Calculated properties

HSE06 on r2SCAN+rVV10 geometries run on (010) 180° domain wall in orthorhombic Pca21 Hf0.5Zr0.5O2, with the tetragonal pattern kept and the polar layers in register, cations ordered in planes that alternate along c, at -1% biaxial strain across the polar axis (remark: not checked against measurements) finished: EDW = 364.4 mJ/m², wall-migration barrier for the entire wall advancing one step, each O staying in its own cation tetrahedron = 26.9 mJ/m²
LDA on r2SCAN+rVV10 geometries run on (010) 180° domain wall in orthorhombic Pca21 HfO2, locally Pbca wall with reversed tetragonal pattern and polar layers in register, biaxial strain -3% across the polar axis (remark: not checked against measurements) finished: EDW = -95.3 mJ/m², wall-migration barrier for the entire wall advancing one step, each O staying in its own cation tetrahedron = 441.9 mJ/m²
r2SCAN+rVV10 run on (100) 180° domain wall in orthorhombic Pca21 ZrO2, with the tetragonal pattern reversed and the polar layers in register, at -3% biaxial strain across the polar axis (remark: not checked against measurements) finished: EDW = 86.6 mJ/m², Eb for moving the whole wall by one step via oxygen crossing the cation plane = 51.7 mJ/m², field that removes the barrier for the whole wall to move at 0 K (with oxygen crossing the cation plane) = 4.9 MV/cm, polarisation change across the domain wall, with oxygen crossing the cation plane = 126.8 μC/cm², dilation across the domain wall = -6 pm
DFT-r2SCAN run on (10-10) 180° domain wall in wurtzite GaN, zigzag IDB*, +5% biaxial strain in the c-plane (remark: not checked against measurements) finished: EDW = 238.3 mJ/m², DW migration barrier (whole wall, one step) = 392.9 mJ/m², change in polarization across the domain wall = 234.5 μC/cm²
DFT-PBEsol run on (21-30) 180° domain wall in wurtzite ZnO, stepped IDB* (a kink each 2½ cells), propagating through movement of those kinks, under +1% c-plane biaxial strain (remark: not checked against measurements) finished: EDW = 170 mJ/m², DW migration barrier (whole wall, one step) = 75.2 mJ/m², change in polarization across the domain wall = 162.2 μC/cm²